First-principles data

Within DFT-LDA, O<sub>6</sub>SnSr<sub>2</sub>Ti (space group P4/mmm, tetragonal) (at 8 GPa) is found to have a dilatation ΔV/V of -3.854 %. Au<sub>5</sub>Rb (space group P6/mmm, hexagonal) (on the lattice of BaAu5) was studied in DFT (PBE), where its electronic density of states near the Fermi level (within about 0.2 eV) equals 0.230 states/eV per atom.